Simulation summary

Task: estimate the HSE06 result for gold substituting for zirconium (AuZr) in monoclinic ZrO2 (P2_1/c, #14) (charge +2, spin 1/2, about C1 symmetry, nucleus: O with 4 Zr at 2.16 to 2.28 Å, 2.54 Å from the atom with the most spin).
Answer: principal ¹⁷O hyperfine value (smallest in size) -1.45 MHz, principal ¹⁷O hyperfine value (middle in size) -1.51 MHz, principal ¹⁷O hyperfine value (largest in size) -16.9 MHz and core-polarization part of the isotropic ¹⁷O hyperfine coupling 4.01 MHz